We ran r²SCAN on MgPdPtCu in No. 216 and found that its average Mg Bader charge is 1.62 e, its average Pd Bader charge is -0.62 e, its average Pt Bader charge is -1.21 e and its average Cu Bader charge is 0.21 e.
We ran r²SCAN on Sc6NiPd5 in No. 71 and found that its average Sc Bader charge is 1.58 e, its average Ni Bader charge is -1.43 e and its average Pd Bader charge is -1.61 e.
We ran r²SCAN on Mn2Rh4Ir3 in No. 12 and found that its average Mn Bader charge is 0.94 e, its average Rh Bader charge is -0.18 e and its average Ir Bader charge is -0.39 e.
When C9H22ClNO6 in P-1 is calculated with r²SCAN+rVV10, the average C Bader charge is 0.42 e, the average H Bader charge is 0.23 e, the average O Bader charge is -1.17 e, the average N Bader charge is -1.03 e and the average Cl Bader charge is -0.74 e.